r2SCAN+D3(BJ) gives BiP3S6 [P2_1/m] a density ρ of 3.748 g/cm^3, an avg. NN distance r_NN of 2.252 Å, an a-axis lattice constant of 11.55 Å, a unit-cell edge length b of 3.524 Å, a c-axis length of 11.62 Å and a lattice angle β of the conventional cell of 112.2 deg.
DFT (PBEsol) gives InAuCo2 [P4/mmm] a density ρ of 12.62 g/cm^3, an avg. NN distance r_NN of 2.674 Å, an a-axis lattice constant of 3.976 Å, a c-axis length of 3.576 Å and an average distance from the Co site to its 12 nearest neighbors of 2.720 Å.
r2SCAN meta-GGA predicts that Cu3V [Pm-3m] has a density ρ of 7.966 g/cm^3, an avg. NN distance r_NN of 2.611 Å, an a-axis lattice constant of 3.693 Å and an average distance from the Cu site to its 12 nearest neighbors of 2.611 Å.
r2SCAN meta-GGA gives Ga2In4AsP3Sb2 [P1] a density ρ of 5.175 g/cm^3, an avg. NN distance r_NN of 2.499 Å, an a-axis lattice constant of 7.342 Å, a unit-cell edge length b of 7.348 Å, a c-axis length of 7.348 Å and an average distance d_avg from As to the 4 nearest atoms of 2.583 Å.
r2SCAN meta-GGA predicts that ZrAg2 [I4/mmm] has a density ρ of 9.017 g/cm^3, an avg. NN distance r_NN of 2.892 Å, an a-axis lattice constant of 3.539 Å, a c-axis length of 9.028 Å and an average distance from the Zr site to its 10 nearest neighbors of 2.950 Å.
r2SCAN meta-GGA gives PtAl3 [Pm-3m] a density ρ of 7.732 g/cm^3, an avg. NN distance r_NN of 2.757 Å, an a-axis lattice constant of 3.899 Å and an average distance from the Al site to its 12 nearest neighbors of 2.757 Å.
r2SCAN meta-GGA gives ordered W2Al0.75Ga0.25 [Immm] a density ρ of 14.46 g/cm^3, an avg. NN distance r_NN of 2.686 Å, an a-axis lattice constant of 4.613 Å, a unit-cell edge length b of 8.736 Å, a c-axis length of 9.239 Å and an average distance d_avg from Al to the 10 nearest atoms of 2.785 Å.
r2SCAN meta-GGA predicts that GaAlW2S8 [Cm] has a density ρ of 5.209 g/cm^3, an avg. NN distance r_NN of 2.321 Å, an a-axis lattice constant of 11.15 Å, a unit-cell edge length b of 6.790 Å, a c-axis length of 6.127 Å and a lattice angle β of the conventional cell of 97.56 deg.